Simulation summary

[DD-r²SCANH with spin-orbit coupling] Rb3CuC4 [R-3m]: difference between the lowest direct and fundamental band gaps (E_dir − Eg) in DD-r2SCANH = 0.07 eV
[HSE06] potassium sodium oxide KNaO [C2/m]: theoretical band gap = 3.3 eV
[PBE] Mn2Pd intermetallic [I4/mmm]: maximum on-site magnetic moment = 3.35 μB, magnetisation μ0M = 0.00 T, magnitude of the spin polarization at the Fermi level = 0.0 %, lowest energy among non-FM spin configurations, referenced to FM = -308 meV per magnetic atom
[r²SCAN+rVV10] cesium bismuth chloride Cs4BiCl [I41/amd]: magnetization M = 0.0 Bohr magnetons per atom
[r2SCAN] CuBF4 [Cmcm]: theoretical band gap = 2.0 eV
[r²SCAN+U] titanium vanadium fluoride Ti3V2F15 [P2/m] (remark: the magnetic order is undecided): maximum on-site magnetic moment = 1.62 μB, magnetisation μ0M = 0.00 T, lowest energy among non-FM spin configurations, referenced to FM = -24 meV per magnetic atom
[r²SCAN linear response] cesium samarium manganese selenide CsSmMnSe3 [Cmcm]: width of the magnon spectrum calculated by linear response = 24 meV, θCW (linear response) = -252 K, magnon velocity vm calculated by the linear-response method = 15.3 km s⁻¹
[HSE06] sodium copper selenide NaCu3Se2 [R3m]: theoretical smallest direct gap = 0.18 eV, calculated density = 5.51 g/cm^3, energy relative to the most stable decomposition products = 59 meV atom⁻¹